compound & space group & system & theory & OH adsorption energy from a machine learning potential (structure relaxed with that potential, not DFT) [eV] \\
\hline
BaSnSb2 & I4/mcm & (101) slab & learned potential, on a structure that it relaxed and DFT didn't & -0.33 \\
NaMo6Se8 & R-3 & (10-11) surface, slab: large & learned potential, on a structure that it relaxed and DFT didn't & -0.071 \\